vitreous Hf2Si2O5N2, reaction Hf-O + NH3 → Hf-NH2 + H-O of one molecule with one Hf-O bond, mean over 3 typical bonds; r2SCAN+rVV10 (remark: barely checked against measurements; a learned potential made the glass; probably about 0.2 eV too low, to judge by coupled cluster on molecules; the search is unsure in glasses with a metal; at some sites the attacked bond doesn't fully break); E(TS) − E(free molecule) − E(empty glass): 1.73 eV
OH-terminated α-cristobalite SiO2(101) with 4.9 OH nm⁻² as single silanols, reaction Ga-O-H* + Ti(OMe)4 → Ga-O-Ti(OMe)3* + MeOH (next cycle's ligand exchange; following O-H* + GaMe3 → O-GaMe2* + CH4 and then O-GaMe2* + H2O → O-GaMe(OH)* + CH4 and then O-GaMe(OH)* + H2O → O-Ga(OH)2* + CH4; the grafted Ga is bonded to one O and one OH of the surface), 1.63 nm² cell; rev-vdW-DF2//r2SCAN+rVV10 (remark: r2SCAN+rVV10 missed its lab check on barriers; the reference surface relaxed to a lower form; the starting fragment isn't quite the equation's); TS energy relative to isolated reactants: -0.95 eV; reverse activation barrier Ea,r with respect to the adsorbed products: 0.19 eV
Si(110), with one F on each top Si atom, etch step (*Si)SiF3 + Cl(g) → *Si• + SiClF3(g) (Cl• breaking the last Si-Si back bond; once the site has reacted with 2 F2), 1.25 nm² cell; RPBE//r2SCAN+rVV10 (remark: r2SCAN+rVV10 missed its lab check on barriers; a barrierless path may exist; semilocal DFT tends to lower or remove radicals' barriers; without the halogen atom's spin-orbit coupling); transition state energy with respect to the separated reactants: 0.31 eV
hydrogenated amorphous silicon carbide (SiC:H) with 42% H (modelled as Si40C44H60), reaction Si-Si + CH3OH → Si-OCH3 + H-Si of one molecule with one Si-Si bond, at one 2.38 Å bond picked as typical, with the attacked Si bonded to 3 C and 1 Si, and the leaving Si to 3 C and 1 Si at angles of 97°, 109° and 115° to the bond; r2SCAN on r2SCAN+rVV10 geometries (remark: barely checked against measurements; the glass is a bond-switching model; other bonds change too; probably about 0.2 eV too low, to judge by coupled cluster on molecules); E(TS) − E(free molecule) − E(empty glass): 2.95 eV; ETS − E(lowest state of the molecule beside the bond): 3.23 eV
vitreous CaMgSi2O6, reaction Si-O + HF → Si-F + H-O of one molecule with one Si-O bond, at one 1.67 Å bond picked as typical, with the attacked Si bonded to 4 O, and the leaving O to 2 Si and 1 Ca at angles of 88° and 111° to the bond; r2SCAN on r2SCAN+rVV10 geometries (remark: barely checked against measurements; a learned potential made the glass; other bonds change too; probably about 0.2 eV too low, to judge by coupled cluster on molecules; the search is unsure in glasses with a metal); E(TS) − E(free molecule) − E(empty glass): 0.64 eV